Computed values

Formula; Symmetry; Functional; ΔHf [eV atom⁻¹]
Ba8PbGe3; Pm; r2SCAN+rVV10; -0.7
Ra2TiTcO6; Amm2; r2SCAN+rVV10; -2.9